DFT results

At the vdW-DF-cx level, Zr6IrTe2 (space group P31m) shows a density of states N(E) averaged over approximately EF ± 0.4 eV of 0.725 states/eV per atom.